Simulation summary

Task: estimate the GGA-PBE result for bcc Ta.
Answer: average DOS within approximately ±0.2 eV of the Fermi level 1.305 states/eV per atom, average vF 6.114 10⁵ m/s, Drude plasma energy ħω_p averaged over directions 9.053 eV and direction-averaged ρλ 4.142 10⁻¹⁶ Ω m²
Measurements on it find a plasma energy of 6.2 eV.

Task: estimate the GGA-PBE result for CuO [P42/mmc] (+0.8% biaxial strain in the (001) plane).
Answer: average DOS within approximately ±0.2 eV of the Fermi level 0.552 states/eV per atom, average vF 3.004 10⁵ m/s, E_strain 0.349 meV atom⁻¹ and half-trace of the in-plane stress tensor (compression negative) 1.444 GPa

Task: estimate the GGA-PBE result for AgIn [#164] (under biaxial strain of +3% in the (0001) plane, other dimensions fixed) (remark: doubtful: the k-mesh, or the interpolation on it, may be too coarse).
Answer: average DOS within approximately ±0.2 eV of the Fermi level 0.407 states/eV per atom and average vF 8.749 10⁵ m/s

Task: estimate the LDA result for AgAl₆Cu [#123] (+1.6% (001) biaxial strain).
Answer: average DOS within approximately ±0.2 eV of the Fermi level 0.371 states/eV per atom, E_strain 4.583 meV atom⁻¹ and half-trace of the in-plane stress tensor (compression negative) 2.824 GPa

Task: estimate the RPBE+SOC result for K₂NbS₆Ta [#83] (at 6 gigapascals).
Answer: average DOS within approximately ±0.2 eV of the Fermi level 0.246 states/eV per atom

Task: estimate the LDA result for Mo₃NbNiTa [#35].
Answer: average DOS within approximately ±0.2 eV of the Fermi level 0.743 states/eV per atom

Q: What does GGA-PBE give for VTaO4 [Cmmm] (+1% biaxial strain in the (100) plane, other dimensions held)?
A: The average DOS within approximately ±0.2 eV of the Fermi level is 0.537 states/eV per atom, the DOS spin polarization near EF is 97.49 %, the largest local spin magnetic moment μ_spin is 1.786 μB, the E_strain is 3.204 meV atom⁻¹ and the half-trace of the in-plane stress tensor (compression negative) is 4.662 GPa.

Task: estimate the GGA-PBEsol result for NiRu [#123].
Answer: average DOS within approximately ±0.2 eV of the Fermi level 1.321 states/eV per atom, average vF 3.864 10⁵ m/s, Voigt–Reuss–Hill shear modulus 134.5 GPa, Hill Young's modulus EH 349.2 GPa, elastic modulus C11 443.9 GPa and elastic modulus C12 213.7 GPa

Task: estimate the rev-vdW-DF2 result for NbSe₂SnTe₂ [#10] (-4.5% (001) biaxial strain).
Answer: average DOS within approximately ±0.2 eV of the Fermi level 0.457 states/eV per atom, E_strain 27.73 meV atom⁻¹ and half-trace of the in-plane stress tensor (compression negative) -3.743 GPa

Task: estimate the r²SCAN result for CGeHfSn [#160].
Answer: average DOS within approximately ±0.2 eV of the Fermi level 0.417 states/eV per atom

Q: What does PBE+D4 give for AgAl4 [I4/mmm]?
A: The average DOS within approximately ±0.2 eV of the Fermi level is 0.322 states/eV per atom.

Task: estimate the LDA result for hcp Cu [P63/mmc] (at 4.5 GPa).
Answer: average DOS within approximately ±0.2 eV of the Fermi level 0.308 states/eV per atom and average vF 9.982 10⁵ m/s